Computed values

According to r²SCAN+rVV10, Hf(NMe2)4 adsorbed on a free monolayer of MoS2 (associative (non-dissociative) adsorption at 0.72 nm⁻²) has a shortest Hf(adsorbate)-S(surface) bond length of 3.43 Å and a largest change in Hf-N bond length on adsorption of 0.027 Å.